When bulk RuSe2 (Pa-3) is measured, the band gap is 0.9 eV. We ran DFT-PBE on the RuSe₂ (001) surface [Pa-3] (8.9 Å thick film) and found that its calculated Eg is 0.6 eV.